{"compound": "non-crystalline SiOₓ of composition x = 1.5 (Si44O66 cell)", "system": "reaction Si-Si + H2 → Si-H + H-Si of one molecule with one Si-Si bond, at one 2.36 Å bond picked for a low transition state and for a low product, with the attacked Si bonded to 2 O and 2 Si, and the leaving Si to 2 O and 2 Si at angles of 100°, 101° and 108° to the bond, before the molecule comes", "method": "r²SCAN+rVV10", "remark": "the glass is a bond-switching model", "Bader atomic charge Q of the attacked silicon centre [e]": 1.43, "Bader charge on the leaving Si atom [e]": 1.66}